{"formula": "orthorhombic Au1 Co1 In2", "sg": "#65", "xc": "DFT-PBE", "formation energy [eV per atom]": 0.0}
{"formula": "hexagonal Mo1 Te4 Ti1", "sg": "#187", "xc": "rVV10", "density of electronic states g(E) within roughly 0.2 eV on either side of the Fermi level [states/eV per atom]": 0.314}